Computed values

* MgAl2Si2 (space group P-3m1): PBEsol ξ_clean 2505 nm, λ × mean-squared phonon energy 219 meV², defect-free London length λ_L 79 nm, ω_log 15.7 meV
* AuPdSb2 (space group P-3m1): PBEsol ξ_clean 1096 nm, λ × mean-squared phonon energy 57 meV², defect-free London length λ_L 38 nm, ω_log 8.1 meV
* Tl3Ba (space group P63/mmc): PBEsol ξ_clean 223 nm, λ × mean-squared phonon energy 31 meV², superconducting gap anisotropy on the Fermi surface 23 %, defect-free London length λ_L 65 nm, ω_log 4.8 meV
* RhBaSb2 (space group Cmcm): PBEsol ξ_clean 1553 nm, λ × mean-squared phonon energy 73 meV², defect-free London length λ_L 67 nm, ω_log 10.5 meV
* Cu2La2I (space group P-6m2): PBEsol ξ_clean 352 nm, λ × mean-squared phonon energy 60 meV², defect-free London length λ_L 89 nm, ω_log 7.6 meV
* TlPt2Y2 (space group P4/mbm): PBEsol ξ_clean 409 nm, λ × mean-squared phonon energy 69 meV², superconducting gap anisotropy on the Fermi surface 54 %, defect-free London length λ_L 57 nm, ω_log 8.9 meV
* rocksalt NbC: PBEsol ξ_clean 54 nm, λ × mean-squared phonon energy 1312 meV², superconducting gap anisotropy on the Fermi surface 28 %, defect-free London length λ_L 35 nm, ω_log 28.8 meV
* Pt2ThB2C (space group I4/mmm): PBEsol ξ_clean 42 nm, λ × mean-squared phonon energy 1089 meV², superconducting gap anisotropy on the Fermi surface 72 %, defect-free London length λ_L 55 nm, ω_log 19.5 meV
* Li3Au (space group Fm-3m): PBEsol ξ_clean 522 nm, λ × mean-squared phonon energy 221 meV², superconducting gap anisotropy on the Fermi surface 51 %, defect-free London length λ_L 43 nm, ω_log 6.2 meV
* Os2SrP2 (space group I4/mmm): PBEsol ξ_clean 919 nm, λ × mean-squared phonon energy 181 meV², defect-free London length λ_L 64 nm, ω_log 11.1 meV
* 1T-CoTe2: PBEsol ξ_clean 874 nm, λ × mean-squared phonon energy 122 meV², defect-free London length λ_L 50 nm, ω_log 11.7 meV
* In5Y2Ge (space group Pmmm): PBEsol ξ_clean 5993 nm, λ × mean-squared phonon energy 68 meV², defect-free London length λ_L 43 nm, ω_log 11.2 meV